Within r2SCAN meta-GGA, TiNi3Ge2 (space group P63/mmc) (-1.6% uniaxial strain along [0001]) is found to have a mean transverse strain of 0.386 %.